Calculated properties

low-density amorphous InGaZnO₄ (4.75 g/cm³), O atom (neighbours Ga at 1.84 Å (which has 4 O), In at 2.12 Å (5 O), In at 2.12 Å (5 O)), quenched structure 5, no defects, broadening of 1 eV, energy axis shifted so the ZnO peak matches experiment by r²SCAN with a full core hole (remark: such values missed their lab check; a learned potential made the glass) → leading-edge position of the O K-edge XAS at σ_abs = 0.25 Mb 532.07 eV, intensity-weighted mean energy of the O K-edge absorption (528–548 eV) 538.20 eV, O K-edge XANES peak energy (peak 1 of 2) 533.1 eV, O K-edge NEXAFS peak energy (2nd peak out of 2) 536.1 eV
Si diffusion along the Σ19 (116)[1-10] symmetric tilt grain boundary in bcc W by DFT-PBEsol (remark: the same calculation in r2SCAN missed its lab check) → activation enthalpy of diffusion in the [11̄0] direction, including any defect formation enthalpy 1.60 eV, activation enthalpy of diffusion in the [331̄] direction, including any defect formation enthalpy 4.56 eV
CoSi (cobalt silicide) (P2₁3, cubic), unsupported (100) film with a thickness of 0.66 nm, made, from projections on atom-centered spheres, film 12 atomic layers thick, both surfaces ending in Co/Si and cut 0.87 Å above the next Co/Si layer, ordered adsorption of 5.2 Cl atoms per nm² on the upper one, current flow at 300 K along the in-plane <100> direction that conducts better by DFT-r2SCAN (remark: a lower magnetic state may have been missed; magnetic here, unlike the bulk, perhaps spuriously; functionals differ widely on its moments; very sensitive to the Fermi level) → layer-resolved ballistic conductance fraction (layer 6 from the top, Si plane) 1.1 %, layer-resolved ballistic conductance fraction (layer 7 from the top, Si plane) 0.9 %, layer-resolved ballistic conductance fraction (layer 8 from the top, Co plane) 9.6 %, layer-resolved ballistic conductance fraction (layer 9 from the top, Co plane) 24.3 %, layer-resolved ballistic conductance fraction (layer 10 from the top, Si plane) 3.3 %, layer-resolved ballistic conductance fraction (layer 11 from the top, Si plane) 2.2 %
the reaction TiBr4* → TiBr3* + Br* on Al-terminated γ-TiAl(110) precovered with 6.6 C2H5 per nm², 1.37 nm² cell by RPBE//rev-vdW-DF2 (remark: the surface itself rearranges; may include the slab's own magnetism; the program warned about an electronic state; the barrier may be too high, as the path starts above the reactants' lowest state; the layer rearranges into a higher form than its reference, and a lower one may exist; may include a further rebuilding of the surface; the reactant is unbound in this method, so this means little) → intrinsic activation energy of the surface step, from the adsorbed reactant 2.98 eV
hydroxylated m-HfO₂(1̄11) with 2.3 terminal and 2.3 bridging OH groups per nm², band of the O-H stretch of hydrogen-bonded OH bonded to two Hf (2 modes per cell) at the reacting site before the step O-H* + SiCl4 → O-SiCl3* + HCl, in-plane cell area of 1.3 nm² by r²SCAN+rVV10 (remark: such values missed their lab check in r2SCAN+rVV10; rough for a hydrogen-bonded group) → anharmonic frequency (Morse estimate) 2811 cm^-1
InAl₃P₄ (indium aluminum phosphide) (P4̄3m, cubic), Zn incorporated on the Al sublattice, ordered alloy by DFT-HSE06 (remark: this charge state isn't settled) → nearest-neighbor Zn-P distance (charge state +1) 2.39 angstrom, distance of the Zn atom from the lattice site, charge +1 0.03 angstrom, nearest-neighbor Zn-P distance (charge state 0) 2.39 angstrom, distance of the Zn atom from the lattice site, charge 0 0.01 angstrom, nearest-neighbor Zn-P distance (charge state -1) 2.39 angstrom, distance of the Zn atom from the lattice site, charge -1 0.00 angstrom
GaP (F-43m), in shear on (111) along [11-2], other stresses relaxed by DFT-r2SCAN → Ga-P bond length (most elongated bond of this type) under a shear strain of 38.5% 2.450 angstrom, Ga-P bond length (most elongated bond of this type) under a shear strain of 42% 2.461 angstrom, Ga-P bond length (most elongated bond of this type) under a shear strain of 45.5% 2.472 angstrom, Ga-P bond length (most elongated bond of this type) under a shear strain of 49% 2.482 angstrom, Ga-P bond length (most elongated bond of this type) under a shear strain of 52.5% 2.493 angstrom
amorphous In-Zn oxide (In:Zn = 5:1), O atom (bonded to 3 In; to 4 In without the defect; 2.99 Å from the defect) at two interstitial H from a split H2 (charge 0; as one H on metal and a hydroxyl; the metals nearest to either H are In at 1.8 Å, Zn at 2.3 Å, In at 2.6 Å, In at 2.8 Å and In at 3.2 Å) by DFT-r2SCAN (remark: such values missed their lab check; a learned potential made the glass) → ¹⁷O quadrupole coupling C_Q (eQV_zz/h) 1.91 MHz, quadrupole asymmetry parameter η 0.71
polar orthorhombic (Pca21) Hf0.5Zr0.5O2 with Sr on 3.12% of the cation sites and Ta on 6.25% of the cation sites, stress-free, one quasi-random Zr15Hf14Ta2SrO64 cell, single domain, axis 1 the long one and 3 along the polarization as counted from fluorite by DFT (LDA) (remark: not checked against measurements) → piezoelectric tensor component d33 -3.1 pm/V, piezoelectric tensor component d31 -1.4 pm/V, piezoelectric tensor component d32 -2.2 pm/V, piezoelectric tensor component d15 -1.5 pm/V, piezoelectric tensor component d24 9.0 pm/V, film piezoelectric modulus d33,f under substrate clamping, along c -4.37 pm/V
MgZn₃Se₄ (magnesium zinc selenide) (P4̄3m, cubic), O interstitial defect, ordered alloy by DD-RSH-CAM (remark: a lower state may be missing; this method missed its lab check on levels) → ZPL of the conduction-band-to-defect transition (initial charge state +1) 2.91 eV, reorganisation energy λ for electron capture by a centre of charge +1 0.66 eV, average phonon energy for electron capture in charge state +1 48 meV, classical electron capture barrier ΔEb (initial charge +1) 1.90 eV, luminescence band maximum for radiative capture of an electron by the defect with charge +1 2.24 eV, emission bandwidth at room temperature for electron capture by a center of charge +1 0.49 eV
an N vacancy with added Cl near the interface of Al2O3 on Al0.25Ga0.75N(0001), 1.5 Å into the Al0.25Ga0.75N from interface 1, the Ga face, (0001), of Al0.25Ga0.75N against Al2O3 by TASK (remark: one site in one model; the same calculation in HSE06 missed its lab check) → thermodynamic charge-state transition energy (+2/0) from the valence band top of Al₀.₂₅Ga₀.₇₅N 3.08 eV
bare rutile TiO2(110), C atom (in C2H6In; bonded to 3 H and In; one of 2 alike) of the adsorbed product of the step InMe3 → InMe2* + Me*, coverage 0.87 per nm² by r²SCAN+rVV10 (remark: the product may have lower forms) → C–H bond length 1.09 angstrom, C–In bond length 2.14 angstrom, height above the topmost non-hydrogen atom of the adsorbate-free surface 3.0 angstrom
gaseous GaH3(SMe2), name: (dimethyl sulfide)trihydridogallium by G0W0@ωB97X-D3(BJ)//ωB97X-D3(BJ) (remark: not checked against measurements) → binding energy of occupied level 2, counted from the highest, with levels of like energy grouped 10.2 eV, binding energy of occupied level 3, counted from the highest, with levels of like energy grouped 12.3 eV, binding energy of occupied level 4, counted from the highest, with levels of like energy grouped 13.8 eV, binding energy of occupied level 5, counted from the highest, with levels of like energy grouped 14.6 eV, binding energy of occupied level 6, counted from the highest, with levels of like energy grouped 15.2 eV, binding energy of occupied level 7, counted from the highest, with levels of like energy grouped 15.6 eV
amorphous gallium zinc oxide with an atomic Ga:Zn ratio of 1:1, Ga atom (bonded to 4 O; 3.61 Å from the defect) at interstitial H (charge -1; as H on metal; nearest metals Zn at 1.7 Å, Zn at 1.7 Å, Zn at 3.2 Å, Ga at 3.3 Å and Ga at 3.3 Å) by LAK on r²SCAN geometries (remark: such values missed their lab check; a learned potential made the glass; usually not the lowest form at this charge) → ⁷¹Ga quadrupolar coupling constant C_Q -13.1 MHz
β-Si₃N₄(0001) surface terminated with 6.0 NH₂ and 6.0 NH per nm², band of the antisymmetric N-H stretch of weakly hydrogen-bonded NH2 bonded to Hf and Si (one mode per cell) at the reacting site after the step N-Hf(NH2)(NEtMe)2* + NH3 → N-Hf(NH2)2(NEtMe)* + HNEtMe (earlier: Hf(NEtMe)4 binds at N-H and loses NEtMe as HNEtMe, then NH3 replaces the grafted group's NEtMe with NH2, releasing HNEtMe), in-plane cell area of 1.5 nm² by rev-vdW-DF2 (remark: such values missed their lab check in r2SCAN+rVV10; the product may have lower forms) → band position (harmonic approximation) 3422 cm^-1
zinc blende AlAs, complex of an As vacancy and a H interstitial defect, charge +2, atom: As with 4 Al at 2.40 to 2.50 Å, 4.0 Å from the defect by DFT-r2SCAN → ground-state q_Bader(As) -1.98 e, As Bader charge variation ΔQ with respect to the perfect lattice 0.01 e